Crystal; Space group; Theory; Result
RhZr; Pnma; DFT (r2SCAN); NN Zr–Rh separation 2.60 Å
CaY2Cu2Al7; R-3m; DFT (r2SCAN); "absorption cross section per unit volume of a small sphere in water from 400 to 700 nm 13 μm²/μm³; absorption cross section per unit volume of a small sphere in water from 700 to 1350 nm 4.4 μm²/μm³"
Ca5RhPd4; P4/mmm; DFT (r2SCAN); atomic volume 21 Å³/atom
C26H20N2O4S4; P-1; hybrid DFT (HSE06); theoretical energy gap 1.7 eV